First-principles data

HfO₂(1̄11) (monoclinic, hydroxylated, 2.3 terminal OH nm⁻² + 2.3 bridging OH nm⁻²), surface Hf atom (bonded to 6 O, and to O of the adsorbate; 1.8 Å below the adsorbate-free surface's top heavy atom) beside intact adsorbed acetic acid, coverage = 0.76/nm2 by r2SCAN ΔSCF on r2SCAN+rVV10 geometries (remark: its lab check passed, but had no case like this; its calibration, in a metal, may not carry over; at best metastable, as a reacted form is lower; less sure for a transition metal in a compound) → core-level Hf 4f7/2 binding energy (from the vacuum level of the adsorbate-free surface, calibrated to one measured line) 21.53 eV
α-cristobalite SiO2(101) with 4.9 single silanols per nm², Hf atom (in H2HfI2N; bonded to N and 2 I, and to 2 O of the surface) of the adsorbed product of the step O-HfI3* + NH3 → O-HfI2(NH2)* + HI (earlier: HfI4 binds at O-H and loses I as HI), coverage 0.61 per nm² by PBEsol ΔSCF on r2SCAN+rVV10 geometries (remark: its lab check passed, but had no case like this; its calibration, in a metal, may not carry over; the product may have lower forms; less sure for a transition metal in a compound) → core-level Hf 4f7/2 binding energy (from the vacuum level of the adsorbate-free surface, calibrated to one measured line) 22.35 eV